compound	case	method	zero-point energy correction to the activation energy from the adsorbed state [eV]	zero-point vibrational contribution to the energy of the activated complex, relative to the separated reactants [eV]	ΔE_ZPE of adsorption, prior to reaction [eV]	ZPE contribution to the overall reaction energy, with reactants and products both at infinite separation [eV]
chlorine-covered silicon (001)-2×1 surface containing rebonded SB steps	reaction GeH4(g) + Cl* → H* + GeH3Cl(g) (exchange with a surface group; the two bonds swap partners) at a surface Si atom that is rebonded to a step, in-plane supercell area 4.73 nm²	r2SCAN+rVV10	-0.03	0.01	0.04	0.03